Simulation summary

- a free-standing (111) film of 5 cation layers cut from polar orthorhombic (Pca21) ZrO2, polar axis c, with 1 × (F⁻ added on the positive face and H⁺ added on the negative face) per 46 Å² cell: LDA on r2SCAN+rVV10 geometries (remark: not checked against measurements) surface energy (mean of both faces, relative to the crystal and free HF at 0 K) 1.03 J/m², energy relative to the bulk monoclinic (P21/c) phase and free HF at 0 K 333.6 meV per cation, energy of the crystal that it was cut from relative to the bulk monoclinic (P21/c) phase 40.1 meV per cation, energy change from the bare film (per pair of charges put on the faces, taking up HF, negative if favorable) -2.891 eV
- unsupported (100) nanosheet comprising 6 cationic layers of orthorhombic Pbcn-HfO₂, indexed to lattice parameters 4.9, 5.7 and 5.2 Å, clean slab with relaxed in-plane lattice vectors, areas of the bulk-truncated slab: PBEsol on r2SCAN+rVV10 geometries (remark: not checked against measurements) surface energy (mean of both faces) 1.86 J/m², energy relative to the bulk monoclinic (P21/c) phase 707.6 meV per cation, energy of the crystal that it was cut from relative to the bulk monoclinic (P21/c) phase 133.1 meV per cation, magnitude of the difference between its faces' vacuum levels 0.00 eV
- a free-standing (-111) film of 10 cation layers cut from monoclinic (P21/c) Hf0.5Zr0.5O2, Hf and Zr in alternate planes, bare: LDA on r2SCAN+rVV10 geometries (remark: not checked against measurements) surface energy (mean of both faces) 1.34 J/m², energy relative to the bulk monoclinic (P21/c) phase 183.7 meV per cation, magnitude of the difference between its faces' vacuum levels 0.05 eV